Simulation summary

| crystal | symmetry | system | method | remark | result |
|---|---|---|---|---|---|
| Co3PtS4Se4 | C2/m | - | MS-PBEl | doubtful: it includes the strain energy of another functional's geometry | enthalpy of formation -0.28 eV per atom |
| EuZnIn | Imm2 | +0.8% biaxial strain in the (001) plane | r²SCAN | - | cell volume per atom 25.3 Å³ per atom |
| Al4GeO10Zr | Amm2 | - | r²SCAN | - | enthalpy of formation -3.08 eV per atom |
| nickel vanadium oxide (NiVO4) | P2/c | -2.25% strain along the [010] axis, no transverse cell relaxation | GGA-PBEsol | - | DOS within ~0.4 eV of E_F 0.437 states/eV per atom; spin polarization near the Fermi level 29.92 %; largest on-site spin moment 0.542 μ_B; strain energy 5.603 meV per atom; uniaxial stress σ (positive in tension) -8.334 GPa |
| potassium magnesium fluoride (K3Mg2F7) | I4/mmm | (001)-plane biaxial strain: -3% | HLE17 | - | calculated minimum direct band gap 9.268 eV |
| molybdenum vanadium silicide (Mo2VSi2) | P4/mbm | - | revTPSS | - | DOS within ~0.2 eV of E_F 0.812 states/eV per atom |
| RbGeCl3 | Amm2 | - | DFT-LDA | doubtful: it includes the strain energy of another functional's geometry | energy per atom referenced to the R-3 structure -64.20 meV per atom |
| molybdenum ruthenium silicide (MoRuSi) | P-6m2 | - | OFR2 | - | DOS within ~0.2 eV of E_F 0.363 states/eV per atom; avg. Fermi velocity v_F 5.341 10⁵ m/s |